Computed values

rhombohedral ZrFe6Ge4 (R-3m, No. 166) / r²SCAN / bulk modulus: 148 GPa